DFT results

| crystal | system | theory | remark | ground-state q_Bader(Ru) [e] | Ru Bader charge (core-hole state, incl. hole charge) [e] |
|---|---|---|---|---|---|
| 0.25 ML O(hcp)/Ru(0001)-(2×2) | surface Ru atom (bonded to H, O and 9 Ru; 1.1 Å below the adsorbate-free surface's top heavy atom) beside reacted GeH4 (split into GeH3 (on Ru) and H (on Ru)), at a coverage of 0.99/nm² | r2SCAN on r2SCAN+rVV10 geometries | other products may be lower | 0.28 | -0.04 |
| bare RuAl(110) | surface Ru atom (bonded to H, 6 Al and 4 Ru; level with the adsorbate-free surface's top heavy atom; one of 2 alike) beside reacted AsH3 (split into AsH (on Al and Ru) and 2 × H (on Ru)), coverage 1.00 per nm² | r2SCAN on r2SCAN+rVV10 geometries | other products may be lower | -1.62 | -1.48 |